Simulation summary

[rev-vdW-DF2//r²SCAN+rVV10] clean Si(001)-2×1, strained by −3.0% in its plane, reaction P (adatom) + Si (top layer) → P (top layer) + Si (adatom) (incorporation of an adatom), 2.22 nm² cell (remark: not checked against measurements): E_incorp (negative if energetically favourable) = -0.46 eV
[HSE06-D3(BJ)//r²SCAN+rVV10] clean AlN(11-20), reaction Ga (adatom) + Al (top layer) → Ga (top layer) + Al (adatom) (incorporation of an adatom), 1.07 nm² cell (remark: not checked against measurements; includes a rearrangement of the surface): E_incorp (negative if energetically favourable) = 1.72 eV
[r²SCAN+rVV10] clean strained-Si (001) surface (2×1, −3.0% in-plane strain), reaction C (adatom) + Si (top layer) → C (top layer) + Si (adatom) (incorporation of an adatom), surface cell area 2.22 nm² (remark: not checked against measurements): E_incorp (negative if energetically favourable) = -0.74 eV
[HSE06-D3(BJ)//r²SCAN+rVV10] adsorbate-free GaP(110), reaction Si (adatom) + Ga (top layer) → Si (top layer) + Ga (adatom) (incorporation of an adatom), 1.25 nm² surface cell (remark: not checked against measurements): incorporation energy (negative if favourable) = -1.01 eV